orthorhombic Co3Cu4 (110) (#44), film thickness 10.1 Å; r2SCAN+rVV10; magnetic moment: 0.80 μ_B/atom
orthorhombic Mn3Fe3CoPt (#25), neutral Pt_Co, 32-atom supercell; PBEsol (remark: doubtful); mean radial shift ⟨Δr⟩ of the defect's first neighbours (negative if inward): 0.057 angstrom; largest displacement of a host atom: 0.065 angstrom
orthorhombic Cs2TlAs (010) (#38), film thickness 5.6 Å; HSE12; computed band gap E_g: 1.00 eV
tetragonal HfPdCuSi2 (#119); LDA; DOS within ~0.2 eV of E_F: 0.269 states/eV per atom
orthorhombic MnAu14Ge (#38), neutral Mn_i, 32-site supercell, all Δμ = 0 relative to the elemental phases; LDA (remark: doubtful: it includes the strain energy of another functional's geometry); E_form: 1.58 eV
cubic TaCo2 (#227); PBEsol; DOS within ~0.4 eV of E_F: 1.396 states/eV per atom; spin polarisation near the Fermi level: -10.49 %; largest local spin magnetic moment μ_spin: 0.308 μB
tetragonal NbRuPt2 (#123), Ir_Ru, site fraction 1/8; HSE06; DOS within ~0.4 eV of E_F: 0.448 states/eV per atom
monoclinic CoRhAs2 (010) (#11), film thickness 3.5 Å; r²SCAN; surface energy γ: 0.55 J/m²
monoclinic Cu2Al2S3Te (#5), As_Te, site fraction 1/4; PET-OMat-S (machine-learned potential); substitution energy E_sub: 0.46 eV
Ba3Cu2O5, (010) film, about 8 Å thick (on the ordered crystal's own axes), with Pb for the outermost Ba; PBEsol; mean NN distance: 2.085 angstrom; out-of-plane distance between the outermost atoms: 6.692 angstrom; nearest-neighbour separation between a substitutional atom and the host film: 2.460 angstrom
tetragonal IrRh3 (#139), Au_Rh (site 1 of 2), site fraction 1/24; r²SCAN; DOS within ~0.4 eV of E_F: 1.148 states/eV per atom
monoclinic Sc2Fe3RuC2P2 (#8); r²SCAN; formation energy from the elements: -0.62 eV per atom
8H-zinc sulphide, I_S (site 4 of 4), I doping level: 12.5%; PBEsol (remark: doubtful: the moment doesn't fit the electron count, so bands are partly filled on this k-mesh); net μ_spin per cell: 0.625 μB; largest local spin magnetic moment μ_spin: 0.133 μB
In2Al5P2As5 (Cm), neutral Al vacancy (site 1 of 5), 42-atom cell, from the pure elements; SCAN+rVV10 (remark: doubtful: it includes the strain energy of another functional's geometry); E_form: 4.60 eV
monoclinic Sr3In2As4 (#12); HSE06; computed band gap E_g: 0.87 eV
trigonal Mg3CdZn4S8 (#156), neutral V_Mg (site 2 of 3), 64-atom supercell; r²SCAN; mean radial shift ⟨Δr⟩ of the defect's first neighbours (negative if inward): 0.077 angstrom; largest displacement of a host atom: 0.129 angstrom
D022 Pd3In, Tl_In, site fraction 1/8; r²SCAN; unit-cell edge length a: 4.128 angstrom; unit-cell edge length c: 7.538 angstrom; ⟨d_NN⟩ (dopant site, 12-fold coordination): 2.856 angstrom; relative change in volume per atom: 0.419 %
hexagonal Rb4KNaAs2 (#187); MS1 (remark: doubtful: it includes the strain energy of another functional's geometry); formation energy from the elements: -0.32 eV per atom
Y3PdNiCuAl3 (P3); OFR2; DOS within ~0.4 eV of E_F: 0.688 states/eV per atom
Fe2PtAu (P4/mmm), (110) surface, 7.6 Å film; r²SCAN; DOS within ~0.2 eV of E_F: 0.628 states/eV per atom; spin polarisation near the Fermi level: -58.41 %; largest local spin magnetic moment μ_spin: 3.218 μB
C2SiGe5 (Pm); PBEsol; DOS within ~0.4 eV of E_F: 0.080 states/eV per atom; energy of mixing ΔE_mix (reference states: CSi3 and CGe3, both in space group Pmmn): 3.105 meV/atom
rhombohedral GeSi11C2 (#160), N_C (site 1 of 2), site fraction 1/6; BEEF-vdW; DOS within ~0.4 eV of E_F: 0.118 states/eV per atom
trigonal MgZnO2 (#156); r²SCAN; volume: 11.8 Å3/atom
trigonal tantalum disilicide (#151); LDA; DOS within ~0.4 eV of E_F: 0.300 states/eV per atom
monoclinic Fe2Pt5Pd5 (#12); SOGGA11; DOS within ~0.4 eV of E_F: 1.019 states/eV per atom; spin polarisation near the Fermi level: -12.32 %; largest local spin magnetic moment μ_spin: 3.170 μB
triclinic ZnLuGaSeTe3 (#1); HSE06; volume: 32.8 Å3/atom
tetragonal SrRuSi3 (#107), Al_Si (4-fold site), site fraction 1/27; r²SCAN; DOS within ~0.4 eV of E_F: 0.476 states/eV per atom
delafossite AgInO2 (R-3m), Hf substituting for In, 1 in 7; PBEsol; substitution energy E_sub: -4.56 eV
Pt3In8Ga (Pm-3m), (111) surface, 11.1 Å film; r²SCAN (remark: doubtful); DOS within ~0.2 eV of E_F: 0.402 states/eV per atom
BiSb3SeTe5 (Cm), sheet, 1 layer; r2SCAN+D4 (remark: doubtful: it includes the strain energy of another functional's geometry); formation energy from the elements: -0.14 eV per atom
orthorhombic Ru3GaAl2 (#65), neutral V_Ga, 24-atom supercell; r²SCAN; DOS within ~0.4 eV of E_F: 0.895 states/eV per atom
HfZrPt2GaBi (I-4); PBEsol; formation energy from the elements: -0.85 eV per atom